(0001) surface of β-Si3N4 with OH and NH coverages of 6.0 and 6.0 nm⁻², ordered monolayer of the silanetriol C11H27NO3Si (O-H* + R-Si(OH)3 → O-Si(OH)2R* + H2O, R = 11-aminoundecyl), 4 molecules per nm², 2 per cell by rev-vdW-DF2 (remark: this kind of calculation missed its lab check; the silanes aren't cross-linked) → ML thickness (top atom of uncoated substrate to top atom of film, leaving out H) 12.9 Å
Zn2SnO4 (P4122) with Sb at 1.5×10²¹ cm⁻³ on 6.25% of Zn sites, periodic array of neutral dopants, site beside 4 O, at the undoped r2SCAN lattice, site symmetry 2, no spin-orbit coupling by r²SCAN (remark: the same calculation in HSE06 missed its lab check) → calculated change in the gap between the host-like VBM and CBM on doping 0.638 eV
Si2CN4 (Aea2), Cd_C by DD-RSH-CAM (remark: the carriers may be the host's own; a charge may not be stable) → E(3+/4+) - E_VBM 1.30 eV, E_CBM - E(3+/4+) 6.16 eV
product complex of the gas-phase protolysis Sc(Me-amd)3 + H2O2 → Sc(Me-amd)2(OOH) + HMe-amd, singlet; HMe-amd: N,N'-dimethylacetamidine, Me-amd: N,N'-dimethylacetamidinate by ωB97M-V//ωB97X-D3(BJ) (remark: not checked against measurements) → ΔH_298 with respect to the isolated reactants -118.6 kJ mol⁻¹
amorphous GaZnO_x (Ga/Zn = 5/1), Ga atom (bonded to 5 O; to 4 O without the defect; 2.44 Å from the defect) at interstitial H (charge -1; as a hydroxyl; nearest metals Ga at 2.4 Å, Ga at 2.6 Å, Zn at 2.7 Å, Ga at 3.0 Å and Ga at 3.2 Å) by r²SCAN (remark: not checked against measurements; a learned potential made the glass; metals trap two of the electrons; includes a lasting rearrangement of the glass; without the cell's charged background, about 0.2 eV higher per unit of positive charge; with the core hole its sign may differ) → initial-state Ga 1s binding energy relative to the average for gallium in the defect-free film -0.14 eV, initial-state contribution to the Ga 1s binding energy shift, referenced to the same atom with no defect present -0.33 eV
added oxygen atom in amorphous Mo36Si18N46, mean over cells, at the most stable site by r²SCAN (remark: a most stable site has a host atom moved to another place, and a lower one may have been missed; a learned potential made the glass) → r_min from O to the host 1.65 Å, coordination number of O 3
the gas-phase dissociation SbMe2(NHtBu) → SbMe2 + NHtBu by r2SCAN-D4//ωB97X-D3(BJ) (remark: not checked against measurements) → BDE(0 K) 2.32 eV
silicon-assisted abstraction RuOF4* + Si* → RuOF3* + SiF* on Ru(0001) precovered with 11.8 Si per nm², 1.02 nm² cell by harmonic transition-state theory on optB88-vdW//rev-vdW-DF2 (remark: the same calculation in rev-vdW-DF2 missed its lab check on clean surfaces' barriers; the surface itself rearranges; an adsorbed state may be short-lived; it may split as it lands; the layer has a lower arrangement that the search missed; the barrier may be too high, as the path starts above the reactants' lowest state; the layer rearranges into a higher form than its reference, and a lower one may exist; only an estimate, as no saddle converged; may be too fast, as any rise to the separated fragments isn't counted) → log10 of the forward rate coefficient in s⁻¹ per surface site at 200 °C, for unit coverages of the reactants -3.7, log10 of the forward rate coefficient in s⁻¹ per surface site at 300 °C, for unit coverages of the reactants -0.8, log10 of the forward rate coefficient in s⁻¹ per surface site at 400 °C, for unit coverages of the reactants 1.2